- orthorhombic Si2CN4 (space group Aea2, #41), point defect As_N, Wyckoff 8b site, 1-fold coordinated by C, mean neighbour distance 1.21 Å: HSE06 (remark: this charge state isn't settled) distance from the As atom to its nearest neighbour, C (charge -2) 1.91 Å, displacement of the As atom from the lattice site (charge -2) 0.59 Å